DFT results

Eu$_{4}$SeTe$_{3}$ [R-3m] by DFT-r2SCAN → enthalpy of formation -2.1 eV/atom